Crystal; Case; Theory; Remark; Lowest unoccupied level of the slab's upper half (relative to vacuum) [eV]
restructured, hydroxylated h-La₂O₃(0001) surface bearing OH, after OH-to-Cl exchange at 2.5 sites per nm²; A = 1.20 nm² per surface cell; HSE06//r2SCAN+rVV10; a rebuilt layer, which a real surface needn't reach; -1.15